- ordered SnS1.5Se0.5 [Cm], free-standing 2D crystal, layer number N = 1: r²SCAN (remark: doubtful) ionisation energy 6.54 eV
- Cd2HgSTe2 [Imm2], (010) surface, 4.5 Å film: LDA ionisation energy 5.32 eV
- ZrPtSe2Te2, free-standing 2D crystal: r²SCAN (remark: doubtful) ionisation energy 5.00 eV
- wurtzite aluminum arsenide, (10-10) surface plane, t_film = 13.9 Å: HSE06@PBE ionisation energy 5.74 eV; vs observed: AlAs (F-43m): ionisation energy = 6 eV